Calculated properties

Crystal	Space group	Theory	SnGe₅Si₂–SnC₅Si₂ mixing energy (I4̄ endmembers as reference) [meV atom⁻¹]
SnGe₄CSi₂	P1	RPA@r2SCAN	63.83